Calculated properties

PBEsol on HSE06 geometries run on h-BN (P6₃/mmc, #194), nearest-neighbor C_{N}–O_{N} pair, at the measured lattice, charge +1, spin 1/2, about Cs symmetry finished: integrated spin density summed over all B sites = 0.14 electrons, integrated spin density summed over all C sites = 0.49 electrons, integrated spin density summed over all N sites = 0.36 electrons, integrated spin density summed over all O sites = 0.01 electrons
DFT (PBEsol) run on cubic Cu (Fm-3m, #225), Mg randomly substituted for Cu, 12.0 per 100 lattice sites finished: DOS at E_F = 0.29 states/(eV atom)
HSE06 on r2SCAN geometries run on amorphous ternary oxide containing indium and zinc in a mole ratio of 1 to 2, O atom (bonded to 2 In and 2 Zn; 2.59 Å from the defect) at interstitial H (charge -1; as H on metal; nearest metals Zn at 1.6 Å, In at 2.2 Å, Zn at 2.4 Å, Zn at 3.1 Å and In at 3.3 Å) (remark: such values missed their lab check; a learned potential made the glass; usually not the lowest form at this charge) finished: NQCC C_Q for ¹⁷O = 3.57 MHz
a mean-field microkinetic model on optB88-vdW//rev-vdW-DF2 (worse than guessing on published processes) run on thermal ALD of Co on Co(0001) from Co2(CO)8, then H2O2, doses: 10 Pa for 2 s then 100 Pa for 10 s, with 5 s purges (remark: this model missed its lab check; the model has no sink for the precursor's carbon, so any that stays limits growth; unlimited, CVD-like growth from an endless supply of gas, with solid C favoured) finished: net Co GPC at 300 °C = 170000 atoms/nm², net Co GPC at 400 °C = 160000 atoms/nm²
LAK on r2SCAN geometries run on amorphous ternary oxide containing gallium and zinc in a mole ratio of 1 to 1, O atom (bonded to 2 Ga and 2 Zn; 3.71 Å from the defect) at interstitial H (charge -1; as H on metal; nearest metals Ga at 1.6 Å, Zn at 2.2 Å, Ga at 2.5 Å, Zn at 2.9 Å and Zn at 3.0 Å) (remark: such values missed their lab check; a learned potential made the glass; usually not the lowest form at this charge) finished: NQCC C_Q for ¹⁷O = 3.27 MHz
DFT (r2SCAN) run on cubic AsGa, nearest-neighbor O_{As}–V_{As} pair, net spin 0 μB at charge 0 and 1 μB at charge -1 (remark: one charge is never the lowest (negative U); the same atoms are lower as another defect; from an extrapolated curve; such barriers missed their lab check, and real ones can be far lower) finished: classical activation energy for hole capture at charge -1, from the CC diagram = 0.38 eV
HSE06 on r2SCAN geometries run on a-Ga₂O₃, O atom (bonded to 3 Ga at 1.82 to 1.94 Å) (the lower in coupling of 2 such), defect-free, quenched sample 8 (remark: such values missed their lab check; a learned potential made the glass) finished: NQCC C_Q for ¹⁷O = 4.44 MHz
DFT (PBEsol) run on cubic AlNi₃ (Pm-3m, #221), L12 structure, in shear on (111) along [-1-12], other stresses relaxed (remark: past the first instability in PBEsol) finished: strain along the plane normal under 17.5% shear = 2.1 %, strain along the plane normal under 21% shear = 3.2 %, strain along the plane normal under 24.5% shear = 4.4 %, strain along the plane normal under 28% shear = 5.8 %, strain along the plane normal under 31.5% shear = 7.3 %, strain along the plane normal under 35% shear = 8.7 %
r2SCAN+rVV10//rev-vdW-DF2 run on decomposition of surface-bound N₂O to surface-bound NO and N on Mo(110) with 1.7 coadsorbed C₆H₆ per nm², 1.75 nm² cell (remark: not checked against measurements; an adsorbed state may be short-lived; it may split as it lands) finished: ΔE_rxn (species adsorbed separately) = -2.35 eV
HISS run on baddeleyite-type HfO₂, nearest-neighbor Ca_{Hf}–V_{O} pair, on the O site with 3 Hf neighbours at a mean 2.08 Å, net spin 1 μB at charge +1 and 0 μB at charge 0 (remark: one charge is never the lowest (negative U); the host also self-traps holes; such values missed their lab check) finished: E_opt (vertical), hole photoionization to the valence band from charge +1 = 2.64 eV
ωB97M-V/SMD//B3LYP-D4 run on aqueous cleavage of the Si-C bond of SiF3-CH2SiH3 (a cluster model of SiC or SiCO) by water (helped by NH3), 3 further explicit waters, etchant at 1 mol/L, associative path (remark: this method missed its lab check) finished: gas-phase electronic energy component of the Gibbs free energy of activation at 25 °C = 219.3 kJ mol⁻¹, implicit solvation contribution to the free energy barrier at 25 °C = -71.6 kJ mol⁻¹, ΔZPE‡ at 25 °C = -14.0 kJ mol⁻¹, thermal contribution to the activation enthalpy (excluding zero-point energy) at 25 °C = -2.0 kJ mol⁻¹, activation entropy term −TΔS‡ at 25 °C = 3.4 kJ mol⁻¹
r2SCAN+rVV10 run on wurtzite AlN with 16.7% Ca and 16.7% Si on the cation sublattice, (0001) film at +3% biaxial strain, one quasi-random Al32Ca8Si8N48 cell, uniform polarization reversal through the layered hexagonal structure finished: volume per cation at the transition state = 20.63 Å³, ratio of lattice constants c/a at the transition state = 1.355, computed E_g (at the transition state) = 2.86 eV
hybrid DFT (HSE06) run on sphalerite-type CdTe, W_{Cd} center finished: nearest-neighbour distance d_NN of W (neighbour: Te), charge +2 = 2.63 angstrom, off-center displacement of W (charge state +2) = 0.05 angstrom, nearest-neighbour distance d_NN of W (neighbour: Te), charge +1 = 2.69 angstrom, off-center displacement of W (charge state +1) = 0.09 angstrom
r2SCAN+rVV10//rev-vdW-DF2 run on reaction SiH4* + F* → SiH3* + HF* on Ru/Si-terminated CsCl-type RuSi(110) precovered with 12.3 F per nm², 0.97 nm² cell (remark: the same calculation in rev-vdW-DF2 missed its lab check on clean surfaces' barriers; the surface itself rearranges; the layer rearranges into a lower form than its reference; an adsorbed state may be short-lived; only a state on top of the layer, and a chemisorbed one may have been missed; it may split as it lands; the layer has a lower arrangement that the search missed; may include a further rebuilding of the surface) finished: transition-state energy relative to the separately adsorbed reactants = 1.15 eV
binary-encounter-Bethe (BEB) theory on G0W0 levels//ωB97X-D3(BJ) run on gaseous InMe(NH2)2, name: diamido(methyl)indium (remark: not checked against measurements) finished: electron-impact ionisation rate coefficient for Maxwellian electrons at kT = 2 eV = 5e-16 m³/s, electron-impact ionisation rate coefficient for Maxwellian electrons at kT = 3 eV = 3.5e-15 m³/s, electron-impact ionisation rate coefficient for Maxwellian electrons at kT = 5 eV = 2e-14 m³/s, electron-impact ionisation rate coefficient for Maxwellian electrons at kT = 10 eV = 9.8e-14 m³/s
DFT (r2SCAN) run on monolayer SiGeSeTe in the SnS structure (Si, Se above, Ge, Te below), in a form with no polar shift, on the polar form's lattice (remark: not checked against measurements; the gap closes away from the polar form, so it's sensitive to the k-mesh) finished: E − E_polar = 950.26 meV per 4-atom cell
rev-vdW-DF2 run on hydroxylated (101) face of α-cristobalite SiO₂ with 4.9 OH nm⁻² present as single silanols, band of the bend of OH bonded to Hf (mixed with the torsion of OH bonded to Si; the higher in wavenumber of 2 such; one mode per cell) at the reacting site after the step O-Hf(C5H5)(OH)2* + H2O → O-Hf(OH)3* + CpH (earlier: HfCp(NMe2)3 binds at O-H and loses NMe2 as HNMe2, then H2O replaces the grafted group's NMe2 with OH, releasing HNMe2 (twice)), 1.6 nm² cell (remark: not checked against measurements; the product may have lower forms; less sure, as it couples to atoms that were held) finished: IR intensity per cell from the dynamic dipole normal to the surface = 0.2 km/mol
ωB97M-V/SMD//B3LYP-D4 run on NH₃-assisted oxidation by H₂O₂ in water of the Si-Ge bond in a Si(OH)₃-GeH₃ cluster representing SiGe, 3 further explicit waters, etchant at 1 mol/L, its parts already together, multistep oxidation (remark: this method missed its lab check) finished: electronic energy of the reactant complex relative to the isolated reactants = -50.0 kJ mol⁻¹, ΔE‡_el (separated reactants → TS1, Si-O bond formation) = -28.4 kJ mol⁻¹, ΔE_el(separated reactants → intermediate adduct) = -46.2 kJ mol⁻¹, relative electronic energy of TS2 (Ge-O forming, Si-Ge breaking, O-O breaking, H transfer) vs. separated reactants = -20.9 kJ mol⁻¹, electronic energy of the exit-channel complex relative to the separated-reactant asymptote = -522.7 kJ mol⁻¹
rev-vdW-DF2 run on CH3NCH2CH(CH3)O adsorbed on Al/Cu-terminated θ-CuAl2(101) (remark: this method missed its lab check) finished: formation energy ΔE_f with respect to gaseous CH₄, NH₃, H₂O and H₂ = 1.78 eV
DFT (r2SCAN) run on amorphous ternary oxide containing gallium and zinc in a mole ratio of 2 to 1, O atom (bonded to 3 Ga; 3.95 Å from the defect) at interstitial H (charge +1; as a hydroxyl; nearest metals Zn at 2.3 Å, Ga at 2.4 Å, Zn at 2.5 Å, Ga at 2.7 Å and Ga at 3.2 Å) (remark: such values missed their lab check; a learned potential made the glass; includes a lasting rearrangement of the glass) finished: NQCC C_Q for ¹⁷O = 6.47 MHz, electric-field-gradient (EFG) asymmetry η = 0.23
RPBE at r2SCAN's lattice run on α-Al2O3 (R-3c), C on Al's site next to Cl on O's site, charge +1, C1 symmetry, local vibrational mode: the 2nd highest of 3 (remark: its lab check passed, but had no case like this) finished: ω_harm = 992 1/cm
r2SCAN+rVV10 run on InGaZnO₄ (amorphous, surface OH: 6.9 nm⁻²), loss peak (mostly the O-H stretch of OH bonded to Ga and In; the higher in wavenumber of 2 such) in the infrared difference spectrum (after less before, reacting groups only, field normal to the surface, 20 cm-1 line width) of the step O-H* + AlMe3 → O-AlMe2* + CH4, 1.2 nm² cell (remark: such values missed their lab check in r2SCAN+rVV10; one small patch, and a learned potential made the glass; the product may have lower forms) finished: harmonic vibrational wavenumber ν̃ = 3800 1/cm
rev-vdW-DF2 run on bare Ru(0001) surface, ordered monolayer of the alkyne C12H5F17 (R-C≡CH → RCC* + ½ H2, R = 1H,1H,2H,2H-perfluorodecyl), 3.17 molecules per nm², 2 per cell (remark: this kind of calculation missed its lab check) finished: molecular layer thickness, taken as the vertical distance from the uncoated surface's top atom to the layer's top atom, H not counted = 13.7 angstrom
harmonic transition-state theory on rev-vdW-DF2 run on the reaction Al(CH3CH(CH2)CH3)2(Cp)* → Al(CH3CH(CH2)CH3)2* + (Cp)* on Al-terminated Ni2Al3(10-11) (remark: this method missed its lab check on barriers; an adsorbate's ring lies on the surface, and has nearly left its metal) finished: base-10 logarithm of the forward reaction rate constant in s⁻¹ at 200 °C = 9.9, base-10 logarithm of the forward reaction rate constant in s⁻¹ at 300 °C = 10.4, base-10 logarithm of the forward reaction rate constant in s⁻¹ at 400 °C = 10.8